Computed values

monoclinic Ru4Ni3 [C2/m] by LDA (remark: doubtful: it includes the strain energy of another functional's geometry) => energy of formation 0.11 eV per atom
orthorhombic MnAu2 [Pnma], v_{Mn}^×, supercell size: 24 atoms, chemical potential limit: Au-rich by r2SCAN => defect formation energy 0.39 eV